First-principles data

LDA run on vacancy-ordered double perovskite Rb₂SnBr₆(111) slab, 19.1 Å thick layer finished: ionization energy = 6.1 eV